Calculated properties

- partially Cl-substituted Si(111):H (one H per top Si atom, 0.9 H nm⁻² exchanged for Cl), removal of one surface atom as SiCl(g), periodic surface cell, 1.15 nm² in area: RPBE//r2SCAN+rVV10 (remark: not checked against measurements; an upper bound) E_removal (easiest site found, any ligands from the surface) 5.21 eV